According to ωB97X-D3(BJ), gaseous AlH2⁻ (singlet, anion of: aluminium dihydride) has a Hirshfeld charge on the Al atom of -0.44 e and a Hirshfeld charge on each H atom of -0.28 e. At the ωB97X-D3(BJ) level, gaseous AlBr3(thf)⁻ (doublet, in loosely held pieces, anion of: tribromo(tetrahydrofuran)aluminium) shows a Hirshfeld charge on the Al atom of 0.09 e, a least positive Hirshfeld charge on one Br atom of -0.35 e, a most positive Hirshfeld charge on one Br atom of -0.30 e, a Hirshfeld spin population on the Al atom of 0.71 and a Hirshfeld spin population on each Br atom of 0.09. According to ωB97X-D3(BJ), gaseous AlMe(OMe)2⁺ (doublet, cation of: dimethoxo(methyl)aluminium) has a Hirshfeld charge on the Al atom of 0.78 e, a Hirshfeld charge on the methyl ligand of -0.04 e, a least positive Hirshfeld charge on one methoxo ligand of -0.14 e, a most positive Hirshfeld charge on one methoxo ligand of 0.40 e, a Hirshfeld spin population on the Al atom of 0.02 and a Hirshfeld spin population on the methyl ligand of 0.00. According to ωB97X-D3(BJ), gaseous AlH3(NMe3) (name: trihydrido(trimethylamine)aluminium) has a Hirshfeld charge on the Al atom of 0.25 e, a Hirshfeld charge on each lone H on the central Al of -0.20 e and a Hirshfeld charge on the trimethylamine ligand of 0.34 e. According to ωB97X-D3(BJ), gaseous Al(iPr)3⁻ (doublet, anion of: triisopropylaluminium) has a Hirshfeld charge on the Al atom of 0.14 e, a Hirshfeld charge on each isopropyl ligand of -0.38 e, a Hirshfeld spin population on the Al atom of 0.68 and a Hirshfeld spin population on each isopropyl ligand of 0.11. According to ωB97X-D3(BJ), gaseous AlH2(iPr) (name: dihydrido(isopropyl)aluminium) has a Hirshfeld charge on the Al atom of 0.51 e, a Hirshfeld charge on each lone H on the central Al of -0.17 e and a Hirshfeld charge on the isopropyl ligand of -0.16 e. At the ωB97X-D3(BJ) level, gaseous AlCl(NH2)⁺ (singlet, cation of: amidochloroaluminium) shows a Hirshfeld charge on the Al atom of 1.01 e, a Hirshfeld charge on the Cl atom of 0.00 e and a Hirshfeld charge on the amido ligand of 0.00 e. According to ωB97X-D3(BJ), gaseous Al(CH2Ph)Cl2⁻ (doublet, anion of: (benzyl)dichloroaluminium) has a Hirshfeld charge on the Al atom of 0.14 e, a Hirshfeld charge on the benzyl ligand of -0.42 e, a least positive Hirshfeld charge on one Cl atom of -0.37 e, a most positive Hirshfeld charge on one Cl atom of -0.35 e, a Hirshfeld spin population on the Al atom of 0.74 and a Hirshfeld spin population on the benzyl ligand of 0.12. At the ωB97X-D3(BJ) level, gaseous AlMe2⁺ (singlet, cation of: dimethylaluminium) shows a Hirshfeld charge on the Al atom of 0.97 e and a Hirshfeld charge on each methyl ligand of 0.02 e. At the ωB97X-D3(BJ) level, gaseous Al(OAc)3⁺ (doublet, rearranged, cation of: tris(acetato)aluminium) shows a Hirshfeld charge on the Al atom of 0.63 e and a Hirshfeld spin population on the Al atom of 0.00. At the ωB97X-D3(BJ) level, gaseous AlH3(OH2)⁺ (doublet, cation of: aquatrihydridoaluminium) shows a Hirshfeld charge on the Al atom of 0.65 e, a least positive Hirshfeld charge on one lone H on the central Al of -0.09 e, a most positive Hirshfeld charge on one lone H on the central Al of 0.02 e, a Hirshfeld charge on the aqua ligand of 0.41 e, a Hirshfeld spin population on the Al atom of 0.31 and a lowest Hirshfeld spin population on one lone H on the central Al of 0.00. According to ωB97X-D3(BJ), gaseous AlCl3(CO) (name: carbonyltrichloroaluminium) has a Hirshfeld charge on the Al atom of 0.42 e, a Hirshfeld charge on each Cl atom of -0.21 e and a Hirshfeld charge on the carbonyl ligand of 0.22 e. At the ωB97X-D3(BJ) level, gaseous AlEtCl⁻ (singlet, anion of: chloro(ethyl)aluminium) shows a Hirshfeld charge on the Al atom of -0.15 e, a Hirshfeld charge on the ethyl ligand of -0.42 e and a Hirshfeld charge on the Cl atom of -0.43 e. According to ωB97X-D3(BJ), gaseous Al(GeH3)Cl2 (name: dichloro(germyl)aluminium) has a Hirshfeld charge on the Al atom of 0.45 e, a Hirshfeld charge on the germyl ligand of -0.04 e and a Hirshfeld charge on each Cl atom of -0.20 e. At the ωB97X-D3(BJ) level, gaseous AlH2(OMe)⁻ (doublet, anion of: dihydrido(methoxo)aluminium) shows a Hirshfeld charge on the Al atom of -0.08 e, a Hirshfeld charge on each lone H on the central Al of -0.24 e, a Hirshfeld charge on the methoxo ligand of -0.44 e, a Hirshfeld spin population on the Al atom of 0.81, a Hirshfeld spin population on each lone H on the central Al of 0.05 and a Hirshfeld spin population on the methoxo ligand of 0.08. According to ωB97X-D3(BJ), gaseous AlCl2(NMe3)⁻ (singlet, anion of: dichloro(trimethylamine)aluminium) has a Hirshfeld charge on the Al atom of -0.13 e, a Hirshfeld charge on each Cl atom of -0.41 e and a Hirshfeld charge on the trimethylamine ligand of -0.05 e. According to ωB97X-D3(BJ), gaseous Al(SiMe3)Cl (name: chloro(trimethylsilyl)aluminium) has a Hirshfeld charge on the Al atom of 0.23 e, a Hirshfeld charge on the trimethylsilyl ligand of 0.01 e, a Hirshfeld charge on the Cl atom of -0.25 e, a Hirshfeld spin population on the Al atom of 0.70, a Hirshfeld spin population on the trimethylsilyl ligand of 0.23 and a Hirshfeld spin population on the Cl atom of 0.07. According to ωB97X-D3(BJ), gaseous AlMe2(NCO)⁺ (doublet, cation of: (isocyanato)dimethylaluminium) has a Hirshfeld charge on the Al atom of 0.81 e, a least positive Hirshfeld charge on one methyl ligand of 0.04 e, a most positive Hirshfeld charge on one methyl ligand of 0.30 e, a Hirshfeld charge on the isocyanato ligand of -0.15 e, a Hirshfeld spin population on the Al atom of 0.12 and a lowest Hirshfeld spin population on one methyl ligand of 0.16. At the ωB97X-D3(BJ) level, gaseous AlH(iBu)⁺ (singlet, cation of: hydrido(isobutyl)aluminium) shows a Hirshfeld charge on the Al atom of 0.75 e, a Hirshfeld charge on the lone H on the central Al of -0.09 e and a Hirshfeld charge on the isobutyl ligand of 0.33 e. According to ωB97X-D3(BJ), gaseous AlCl(AsH3)⁺ (doublet, cation of: (arsine)chloroaluminium) has a Hirshfeld charge on the Al atom of 0.58 e, a Hirshfeld charge on the Cl atom of -0.11 e, a Hirshfeld charge on the arsine ligand of 0.53 e, a Hirshfeld spin population on the Al atom of 0.76, a Hirshfeld spin population on the Cl atom of 0.09 and a Hirshfeld spin population on the arsine ligand of 0.15. According to ωB97X-D3(BJ), gaseous AlH2(OSiMe3)⁻ (doublet, anion of: dihydrido(trimethylsiloxo)aluminium) has a Hirshfeld charge on the Al atom of -0.03 e, a Hirshfeld charge on each lone H on the central Al of -0.24 e, a Hirshfeld charge on the trimethylsiloxo ligand of -0.49 e, a Hirshfeld spin population on the Al atom of 0.81, a Hirshfeld spin population on each lone H on the central Al of 0.06 and a Hirshfeld spin population on the trimethylsiloxo ligand of 0.08. According to ωB97X-D3(BJ), gaseous AlF2⁺ (singlet, cation of: aluminium difluoride) has a Hirshfeld charge on the Al atom of 1.38 e and a Hirshfeld charge on each F atom of -0.19 e. At the ωB97X-D3(BJ) level, gaseous AlMeI (name: iodo(methyl)aluminium) shows a Hirshfeld charge on the Al atom of 0.34 e, a Hirshfeld charge on the methyl ligand of -0.16 e, a Hirshfeld charge on the I atom of -0.18 e, a Hirshfeld spin population on the Al atom of 0.74, a Hirshfeld spin population on the methyl ligand of 0.14 and a Hirshfeld spin population on the I atom of 0.12. At the ωB97X-D3(BJ) level, gaseous AlH2(OSiMe3)⁺ (doublet, cation of: dihydrido(trimethylsiloxo)aluminium) shows a Hirshfeld charge on the Al atom of 0.66 e, a Hirshfeld charge on each lone H on the central Al of -0.13 e, a Hirshfeld charge on the trimethylsiloxo ligand of 0.60 e, a Hirshfeld spin population on the Al atom of 0.00, a Hirshfeld spin population on each lone H on the central Al of 0 and a Hirshfeld spin population on the trimethylsiloxo ligand of 0.99.